- Si3GeSn2 [P3m1], (11-20) surface, 4.1 Å film, hydrogen-capped: PBE+D3 EA 3.00 eV
- SnO2 [P3121], (0001) face, 6.3 Å film: PBE+D3(BJ) EA 6.19 eV [expt.: SnO2 (P42/mnm): electron affinity 4.8 eV]
- GeSb2Se4 [R-3m], (11-20) face, 3.9 Å film: GGA-PBEsol EA 4.05 eV
- InAl2P2As [Imm2], (100) face, 8.0 Å film: GGA-PBEsol EA 4.22 eV
- zinc-blende AlN, (110) face, 14.0 Å film: RPBE EA 2.91 eV [expt.: AlN (P63mc): electron affinity 1.9 eV]
- 1T-SnSe2 [P-3m1], sheet, 1 layer: HSEsol EA 5.18 eV [expt.: SnSe2 (P-3m1): electron affinity 5.18 eV (n-type)]
- ordered Hf0.75Zr0.25Se2 [P2/m], two-dimensional (2D) nanosheet, 2 layers: PBE+D3(BJ) EA 5.10 eV
- LiInSe2 [Pna21], (010) surface, 12.8 Å film: GGA-PBE EA 4.25 eV
- MgO [Fm-3m], (001) face, 8.5 Å film: PBEsol+D3(BJ) EA 1.73 eV [expt.: MgO (Fm-3m): electron affinity 1.2 eV]
- InTe, lead-for-indium substitution in a sheet, 5.56% Pb: HSE EA 4.27 eV
- Hf3Se2S4, two-dimensional (2D) nanosheet: GGA-PBEsol EA 5.13 eV
- NaAs [P212121], (100) face, 14.8 Å film: HSE03 (remark: doubtful: the step to a band edge, which was taken from another method's bands, may not hold here) EA 3.74 eV
- orthorhombic MgGeN2 [Pna21], (100) face, 11.1 Å film: HSE06@PBE EA 3.25 eV
- TiO2 [Pnma], (001) face, 13.5 Å film: GGA-PBE EA 3.99 eV [expt.: TiO2 (phase not stated): electron affinity 4.1 eV (from conduction band minimum versus vacuum)]
- InSb, slab cut parallel to the (110) plane, about 9 Å thick, with P for the outermost Sb: DFT-LDA EA 4.54 eV
- ordered Mg0.5Zn0.5O [Pmc21], (010) face, 16.8 Å film: revPBE+D3(BJ) EA 3.27 eV
- ZrNCl, two-dimensional (2D) nanosheet: GGA-PBEsol EA 4.73 eV
- CdHg2STe2 [P3m1], (11-20) surface, 9.1 Å film: HSE EA 4.16 eV
- Ta2O5 [Cmmm], (010) face, 13.1 Å film: HSE06@PBE EA 3.98 eV [expt.: Ta2O5 (phase not stated): electron affinity 3.3 eV]
- alpha-quartz GeO2 [P3121], (0001) face, 7.7 Å film: GGA-PBE EA 5.57 eV
- AlCl3, Si substituting for Al in a sheet, 1 in 8: WC EA 5.03 eV
- ordered Si0.5Ge0.5O2 [I41md], (110) face, 4.3 Å film: r²SCAN EA 5.22 eV
- 1T-HfSe2 [P-3m1], two-dimensional (2D) nanosheet, 4 layers: HSE06@PBE EA 4.74 eV
- In2GaP3 [I-4m2], (100) surface, 4.0 Å film: GGA-PBEsol EA 3.87 eV